DFT results

gaseous W(CO)5(thf), name: pentacarbonyl(tetrahydrofuran)tungsten | ωB97X-D3(BJ) | Hirshfeld charge of the tungsten atom 0.04 e | Hirshfeld q<sub>min</sub>(CO ligand) -0.13 e | most positive Hirshfeld fragment charge of any coordinated CO -0.04 e | Hirshfeld charge on the THF ligand 0.25 e